First-principles data

At the rev-vdW-DF2 level, CHC(CF2)O adsorbed on Cu(111) (remark: this method missed its lab check) shows a formation energy relative to CH4(g), H2O(g), HF(g) and H2(g) of 6.59 eV.